## HfO2(001) (monoclinic phase, bare surface), etch step CF3I(g) → CF3 (on 1 O) + I (on 2 Hf), with the surface's O-Hf and Hf-O formed, and O-Hf and Hf-O parted (CF3I breaking its C-I bond), 1.06 nm² slab cell
transition-state theory on rev-vdW-DF2//r2SCAN+rVV10 results
remark: not checked against measurements; the surface is metastable, as it has a lower form
log10 of the pseudo-first-order rate constant in s⁻¹ per free site, from the gas at 1 Torr and 25 °C: -16.6
log10 of the pseudo-first-order rate constant in s⁻¹ per free site, from the gas at 1 Torr and 250 °C: -9.1
log10 of the pseudo-first-order rate constant in s⁻¹ per free site, from the gas at 1 Torr and 600 °C: -4.9
log10 of the rate coefficient in s⁻¹ for crossing the activation barrier from the adsorbed state, 25 °C: -14.0
log10 of the rate coefficient in s⁻¹ for crossing the activation barrier from the adsorbed state, 250 °C: -2.7
log10 of the rate coefficient in s⁻¹ for crossing the activation barrier from the adsorbed state, 600 °C: 3.3

## α-cristobalite SiO2(101) surface with 4.9 single silanol groups/nm², reaction O-Ti(OEt)3* + H2O → O-Ti(OH)(OEt)2* + EtOH (co-reactant's ligand exchange; following O-H* + Ti(OEt)4 → O-Ti(OEt)3* + EtOH; the grafted Ti is bonded to one O of the surface), A_cell = 1.63 nm²
transition-state theory on HSE06-D3(BJ)//r2SCAN+rVV10 with a CCSD(T) cluster correction results
remark: r2SCAN+rVV10 missed its lab check on barriers; the products lie above the transition state
log_10 r for barrier crossing from the gas phase (r in s⁻¹ per unoccupied site, p = 1 Torr, T = 100 °C): 5.0
log_10 r for barrier crossing from the gas phase (r in s⁻¹ per unoccupied site, p = 1 Torr, T = 200 °C): 4.3
log_10 r for barrier crossing from the gas phase (r in s⁻¹ per unoccupied site, p = 1 Torr, T = 300 °C): 3.8
log_10 r for barrier crossing from the gas phase (r in s⁻¹ per unoccupied site, p = 1 Torr, T = 400 °C): 3.4
log10(kf/s⁻¹) at 100 °C starting from the adsorbed pre-reaction complex: 8.2
log10(kf/s⁻¹) at 200 °C starting from the adsorbed pre-reaction complex: 9.1

## AlN(10-10), with one NH2 on each top Al and one H on each top N, reaction N-AlH2(NMe3)* + NH3 → N-AlH(NH2)(NMe3)* + H2 (co-reactant's ligand exchange; following N-H* + AlH3(NMe3) → N-AlH2(NMe3)* + H2; the grafted Al is bonded to one N and two NH2 of the surface), 0.93 nm² cell
transition-state theory on RPBE//r2SCAN+rVV10 results
remark: r2SCAN+rVV10 missed its lab check on barriers
log_10 r for barrier crossing from the gas phase (r in s⁻¹ per unoccupied site, p = 1 Torr, T = 100 °C): -5.5
log_10 r for barrier crossing from the gas phase (r in s⁻¹ per unoccupied site, p = 1 Torr, T = 200 °C): -4.0
log_10 r for barrier crossing from the gas phase (r in s⁻¹ per unoccupied site, p = 1 Torr, T = 300 °C): -2.9
log_10 r for barrier crossing from the gas phase (r in s⁻¹ per unoccupied site, p = 1 Torr, T = 400 °C): -2.2

## bare Au(111), reaction SiH2Cl2 → SiH2Cl* + Cl* (dissociative adsorption), 1.16 nm² cell
transition-state theory on r2SCAN+rVV10 results
remark: this method missed its lab check on barriers; a lower path may exist
lg(r/s⁻¹) per free surface site, gas → TS, 1 Torr, 100 °C: -6.5
lg(r/s⁻¹) per free surface site, gas → TS, 1 Torr, 200 °C: -4.9
lg(r/s⁻¹) per free surface site, gas → TS, 1 Torr, 300 °C: -3.8
lg(r/s⁻¹) per free surface site, gas → TS, 1 Torr, 400 °C: -3.0
lg(k/s⁻¹), adsorbed state → TS, at 100 °C: -2.1
lg(k/s⁻¹), adsorbed state → TS, at 200 °C: 0.8

## (0001)-oriented α-Al2O3 with a hydroxylated surface, 15.3 bridge-bonded OH per nm², reaction O-AlEt2* + H2O2 → O-AlEt(OEt)* + H2O (oxidant's insertion; following O-H* + AlEt3 → O-AlEt2* + C2H6; the grafted Al is bonded to one O and one OH of the surface), in-plane supercell area 1.37 nm²
transition-state theory on rev-vdW-DF2//r2SCAN+rVV10 results
remark: not checked against measurements
lg(r/s⁻¹) per free surface site, gas → TS, 1 Torr, 400 °C: 4.6
lg(k/s⁻¹), adsorbed state → TS, at 100 °C: 8.2
lg(k/s⁻¹), adsorbed state → TS, at 200 °C: 9.1
lg(k/s⁻¹), adsorbed state → TS, at 300 °C: 9.6
lg(k/s⁻¹), adsorbed state → TS, at 400 °C: 10.0

## H-covered Ge(111) with one adatom bound to each topmost Ge, etch step (*Ge)SiH2(OH) + HF(g) → *GeH + SiH2F(OH)(g) (HF breaking the last Si-Ge back bond), A_cell = 1.25 nm²
transition-state theory on HSE06-D3(BJ)//r2SCAN+rVV10 with a CCSD(T) cluster correction results
remark: r2SCAN+rVV10 missed its lab check on barriers
common logarithm of the rate in s⁻¹ per empty site for crossing the barrier from the gas at 1 Torr and 25 °C: -20.9
common logarithm of the rate in s⁻¹ per empty site for crossing the barrier from the gas at 1 Torr and 250 °C: -10.9
common logarithm of the rate in s⁻¹ per empty site for crossing the barrier from the gas at 1 Torr and 600 °C: -5.5
log₁₀[k(25 °C)/s⁻¹] for reaction from the adsorbed complex: -16.5
log₁₀[k(250 °C)/s⁻¹] for reaction from the adsorbed complex: -4.3
log₁₀[k(600 °C)/s⁻¹] for reaction from the adsorbed complex: 2.2

## H-covered Si(110) with one adatom bound to each topmost Si, etch step (*Si)(*SiH)2Si(CH3) + HF(g) → (*Si)(*SiH)SiF(CH3) + *SiH2 (HF breaking the Si-Si chain bond), A_cell = 1.25 nm²
transition-state theory on HSE06-D3(BJ)//r2SCAN+rVV10 results
remark: r2SCAN+rVV10 missed its lab check on barriers
common logarithm of the rate in s⁻¹ per empty site for crossing the barrier from the gas at 1 Torr and 25 °C: -31.6
common logarithm of the rate in s⁻¹ per empty site for crossing the barrier from the gas at 1 Torr and 250 °C: -17.0
common logarithm of the rate in s⁻¹ per empty site for crossing the barrier from the gas at 1 Torr and 600 °C: -9.2
log₁₀[k(25 °C)/s⁻¹] for reaction from the adsorbed complex: -24.9

## otherwise H-capped GaN(0001) (in-plane strain ε = −3.0%), reaction NH3(g) + CH3* → NH2* + CH4(g) (exchange with a surface group; the molecule's H atom bonds to the surface group's C atom, and the rest of the molecule stays on the surface) at a surface Ga atom, θ(H) = 3/4, H adsorbed on a neighbouring Ga atom, in-plane cell area 0.99 nm²
transition-state theory on rev-vdW-DF2//r2SCAN+rVV10 results
remark: not checked against measurements
lg(r/s⁻¹) per free surface site, gas → TS, 1 Torr, 700 °C: 3.3
lg(r/s⁻¹) per free surface site, gas → TS, 1 Torr, 900 °C: 3.1
lg(r/s⁻¹) per free surface site, gas → TS, 1 Torr, 1100 °C: 3.0
lg(k/s⁻¹), adsorbed state → TS, at 700 °C: 6.2
lg(k/s⁻¹), adsorbed state → TS, at 900 °C: 7.4
lg(k/s⁻¹), adsorbed state → TS, at 1100 °C: 8.2

## bare GaAs(110), reaction H2S → SH* + H* (dissociative adsorption), 1.35 nm² cell
transition-state theory on HSE06-D3(BJ)//r2SCAN+rVV10 results
remark: r2SCAN+rVV10 missed its lab check on barriers
lg(r/s⁻¹) per free surface site, gas → TS, 1 Torr, 200 °C: 1.2
lg(r/s⁻¹) per free surface site, gas → TS, 1 Torr, 300 °C: 1.4
lg(r/s⁻¹) per free surface site, gas → TS, 1 Torr, 400 °C: 1.5
lg(k/s⁻¹), adsorbed state → TS, at 100 °C: -0.3
lg(k/s⁻¹), adsorbed state → TS, at 200 °C: 2.5
lg(k/s⁻¹), adsorbed state → TS, at 300 °C: 4.3

## anatase TiO2(001) ALD starting surface with 4.7 terminal hydroxyls (OH) per nm², reaction O-H* + Si2Cl6 → O-Si(SiCl3)Cl2* + HCl (first ligand exchange; SiCl3 = trichlorosilyl), in-plane supercell area 1.28 nm²
transition-state theory on r2SCAN+rVV10 results
remark: this method missed its lab check on barriers; other bonds change too; the saddle may be that of another motion
lg(r/s⁻¹) per free surface site, gas → TS, 1 Torr, 100 °C: 0.6
lg(r/s⁻¹) per free surface site, gas → TS, 1 Torr, 200 °C: 0.4
lg(r/s⁻¹) per free surface site, gas → TS, 1 Torr, 300 °C: 0.3
lg(r/s⁻¹) per free surface site, gas → TS, 1 Torr, 400 °C: 0.2
log10 k (s⁻¹) for barrier crossing starting from an intermediate, 100 °C: 5.7
log10 k (s⁻¹) for barrier crossing starting from an intermediate, 200 °C: 7.3

## amorphous Si3N4 terminated with 4.3 F atoms and 4.3 NH groups per nm², etch step (*N)2(*NH)SiF + HCl(g) → (*N)(*NH)SiClF + *NH (HCl breaking the Si-N back bond (to *N)), Si site with initial bond lengths Si-F 1.59 Å and Si-N 1.69, 1.80, 1.84 Å, breaking the 1.80 Å bond, 1.16 nm² cell
transition-state theory on rev-vdW-DF2//r2SCAN+rVV10 results
remark: r2SCAN+rVV10 missed its lab check on barriers; its edge-sharing tetrahedra may be unusually reactive; one patch of a glass that a learned potential made; one site of one small amorphous model; the surface is metastable, as it has a lower form
common logarithm of the rate in s⁻¹ per empty site for crossing the barrier from the gas at 1 Torr and 25 °C: -12.1
common logarithm of the rate in s⁻¹ per empty site for crossing the barrier from the gas at 1 Torr and 250 °C: -6.2
common logarithm of the rate in s⁻¹ per empty site for crossing the barrier from the gas at 1 Torr and 600 °C: -2.9
log₁₀[k(25 °C)/s⁻¹] for reaction from the adsorbed complex: -8.4
log₁₀[k(250 °C)/s⁻¹] for reaction from the adsorbed complex: 0.1
log₁₀[k(600 °C)/s⁻¹] for reaction from the adsorbed complex: 4.6

## Si2N2O (amorphous, surface groups per nm²: 1.7 NH2, 3.4 OH, 3.4 NH), etch step (*NH)2(*O)Si(OH) + HF(g) → (*NH)2SiF(OH) + *OH (HF breaking the Si-O back bond), site: Si, initial bonds: O 1.62 Å, O 1.66 Å, N 1.70 Å, N 1.73 Å, bond broken: 1.66 Å, cell area: 1.18 nm²
transition-state theory on RPBE//r2SCAN+rVV10 results
remark: r2SCAN+rVV10 missed its lab check on barriers; a higher saddle may lie on the way; its edge-sharing tetrahedra may be unusually reactive; one patch of a glass that a learned potential made; one site of one small amorphous model; the surface is metastable, as it has a lower form
common logarithm of the rate in s⁻¹ per empty site for crossing the barrier from the gas at 1 Torr and 250 °C: -10.8
common logarithm of the rate in s⁻¹ per empty site for crossing the barrier from the gas at 1 Torr and 600 °C: -5.4
log₁₀[k(25 °C)/s⁻¹] for reaction from the adsorbed complex: -18.9
log₁₀[k(250 °C)/s⁻¹] for reaction from the adsorbed complex: -5.2
log₁₀[k(600 °C)/s⁻¹] for reaction from the adsorbed complex: 2.1

## clean (110)-oriented GaSb surface, reaction Ga(CH3)3(g) → Ga(CH3)2* + CH3* (dissociative adsorption; Ga(CH3)2 goes to the Sb atom and CH3 to the Ga atom) at two bonded surface atoms (bare Ga and bare Sb), in-plane supercell area 1.58 nm²
transition-state theory on rev-vdW-DF2//r2SCAN+rVV10 results
remark: r2SCAN+rVV10 missed its lab check on barriers
lg(r/s⁻¹) per free surface site, gas → TS, 1 Torr, 400 °C: 1.6
lg(r/s⁻¹) per free surface site, gas → TS, 1 Torr, 550 °C: 1.2
lg(r/s⁻¹) per free surface site, gas → TS, 1 Torr, 700 °C: 1.0
lg(k/s⁻¹), adsorbed state → TS, at 400 °C: 9.7
lg(k/s⁻¹), adsorbed state → TS, at 550 °C: 10.1
lg(k/s⁻¹), adsorbed state → TS, at 700 °C: 10.4

## 4H-SiC(0001), with one H on each top Si atom, etch step (*C)3Si• + CH3F(g) → (*C)3SiF + CH3(g) (the dangling bond taking F from CH3F), 0.98 nm² cell
transition-state theory on rev-vdW-DF2//r2SCAN+rVV10 results
remark: r2SCAN+rVV10 missed its lab check on barriers; a barrierless path may exist; on the hexagonally stacked one of this polytype's two terraces; semilocal DFT tends to lower or remove radicals' barriers
common logarithm of the rate in s⁻¹ per empty site for crossing the barrier from the gas at 1 Torr and 25 °C: -1.5
common logarithm of the rate in s⁻¹ per empty site for crossing the barrier from the gas at 1 Torr and 250 °C: 0.8
common logarithm of the rate in s⁻¹ per empty site for crossing the barrier from the gas at 1 Torr and 600 °C: 2.2
log₁₀[k(25 °C)/s⁻¹] for reaction from the adsorbed complex: 5.5

## Si0.5Ge0.5(100)-(2×1), with one H on each dimer atom, etch step (*Ge)(*Si)(*SiH)GeF + HF(g) → (*Si)(*SiH)GeF2 + *GeH (HF breaking the Ge-Ge back bond), at the Ge that starts bonded to F at 1.77, Si at 2.40, Si at 2.47 and Ge at 2.44 Å, whose 2.44 Å bond breaks, 1.22 nm² cell
transition-state theory on HSE06-D3(BJ)//r2SCAN+rVV10 results
remark: r2SCAN+rVV10 missed its lab check on barriers; one random arrangement of the alloy
common logarithm of the rate in s⁻¹ per empty site for crossing the barrier from the gas at 1 Torr and 25 °C: -20.4
common logarithm of the rate in s⁻¹ per empty site for crossing the barrier from the gas at 1 Torr and 250 °C: -10.5
common logarithm of the rate in s⁻¹ per empty site for crossing the barrier from the gas at 1 Torr and 600 °C: -5.1
log₁₀[k(25 °C)/s⁻¹] for reaction from the adsorbed complex: -18.1
log₁₀[k(250 °C)/s⁻¹] for reaction from the adsorbed complex: -5.0
log₁₀[k(600 °C)/s⁻¹] for reaction from the adsorbed complex: 1.9

## adsorbate-free InP(110), reaction N2H4 → NHNH2* + H* (dissociative adsorption), in-plane supercell area 1.47 nm²
transition-state theory on RPBE//r2SCAN+rVV10 results
remark: r2SCAN+rVV10 missed its lab check on barriers
lg(r/s⁻¹) per free surface site, gas → TS, 1 Torr, 300 °C: -6.6
lg(r/s⁻¹) per free surface site, gas → TS, 1 Torr, 400 °C: -5.5
lg(k/s⁻¹), adsorbed state → TS, at 100 °C: -8.2
lg(k/s⁻¹), adsorbed state → TS, at 200 °C: -4.0
lg(k/s⁻¹), adsorbed state → TS, at 300 °C: -1.2
lg(k/s⁻¹), adsorbed state → TS, at 400 °C: 0.7

## CoCl2(10-14) plus one CoCl2 unit, ligand transfer Cl* + HCOOH → HCOO* + HCl, which hands HCOO to the added Co atom (originally bonded to 4 Cl), 1.49 nm² slab cell
transition-state theory on r2SCAN+rVV10 results
remark: this method missed its lab check on barriers; a lower path may exist; the products lie above the transition state; the saddle may be that of another motion
log10 of the pseudo-first-order rate constant in s⁻¹ per free site, from the gas at 1 Torr and 350 °C: 3.6
log10 of the rate coefficient in s⁻¹ for crossing the activation barrier from the adsorbed state, 150 °C: 0.9
log10 of the rate coefficient in s⁻¹ for crossing the activation barrier from the adsorbed state, 250 °C: 3.4
log10 of the rate coefficient in s⁻¹ for crossing the activation barrier from the adsorbed state, 350 °C: 5.1

## otherwise H-terminated InN(0001), reaction SiH2Cl2(g) + NH2* → NH(SiH2Cl)* + HCl(g) (exchange with a surface group; the two bonds swap partners) at a surface In atom, θ(H) = 3/4, H adsorbed on a neighbouring In atom, in-plane cell area 1.30 nm²
transition-state theory on HSE06-D3(BJ)//r2SCAN+rVV10 results
remark: not checked against measurements; a higher saddle may lie on the way; the products lie above the transition state; the saddle may be that of another motion; the surface rearranged as it relaxed
lg(r/s⁻¹) per free surface site, gas → TS, 1 Torr, 550 °C: 4.5
lg(r/s⁻¹) per free surface site, gas → TS, 1 Torr, 700 °C: 4.3
log10 k (s⁻¹) for barrier crossing starting from an intermediate, 400 °C: -0.7
log10 k (s⁻¹) for barrier crossing starting from an intermediate, 550 °C: 2.0
log10 k (s⁻¹) for barrier crossing starting from an intermediate, 700 °C: 3.8

## β-phase ZrF4(100), ligand transfer F* + In(CH3)3 → CH3* + InF(CH3)2, which hands CH3 to a top Zr atom (originally bonded to 6 F), 1.54 nm² slab cell
transition-state theory on HSE06-D3(BJ)//r2SCAN+rVV10 results
remark: r2SCAN+rVV10 missed its lab check on barriers; a lower path may exist; the products lie above the transition state
log10 of the pseudo-first-order rate constant in s⁻¹ per free site, from the gas at 1 Torr and 250 °C: 4.2
log10 of the pseudo-first-order rate constant in s⁻¹ per free site, from the gas at 1 Torr and 350 °C: 3.3
log10 of the rate coefficient in s⁻¹ for crossing the activation barrier from the adsorbed state, 150 °C: 7.2
log10 of the rate coefficient in s⁻¹ for crossing the activation barrier from the adsorbed state, 250 °C: 8.1
log10 of the rate coefficient in s⁻¹ for crossing the activation barrier from the adsorbed state, 350 °C: 8.7

## clean InAs(001) β2(2×4), reaction H2O(g) → OH* + H* (dissociative adsorption; OH goes to the In atom and H to the As atom) at a threefold atom at the trench's edge and the dimer atom that it bears (bare In and bare As), in-plane supercell area 2.96 nm²
transition-state theory on r2SCAN+rVV10 results
remark: this method missed its lab check on barriers
lg(r/s⁻¹) per free surface site, gas → TS, 1 Torr, 400 °C: -0.8
lg(r/s⁻¹) per free surface site, gas → TS, 1 Torr, 550 °C: -0.1
lg(r/s⁻¹) per free surface site, gas → TS, 1 Torr, 700 °C: 0.4
lg(k/s⁻¹), adsorbed state → TS, at 400 °C: 3.5
lg(k/s⁻¹), adsorbed state → TS, at 550 °C: 5.2
lg(k/s⁻¹), adsorbed state → TS, at 700 °C: 6.4

## bare Al(111), reaction SiH2Cl2 → SiH2Cl* + Cl* (dissociative adsorption), 1.10 nm² cell
transition-state theory on r2SCAN+rVV10 results
remark: this method missed its lab check on barriers; a higher saddle may lie on the way; a lower path may exist
lg(r/s⁻¹) per free surface site, gas → TS, 1 Torr, 100 °C: -3.3
lg(r/s⁻¹) per free surface site, gas → TS, 1 Torr, 200 °C: -2.3
lg(r/s⁻¹) per free surface site, gas → TS, 1 Torr, 300 °C: -1.5
lg(r/s⁻¹) per free surface site, gas → TS, 1 Torr, 400 °C: -1.0
lg(k/s⁻¹), adsorbed state → TS, at 100 °C: -1.4
lg(k/s⁻¹), adsorbed state → TS, at 200 °C: 1.6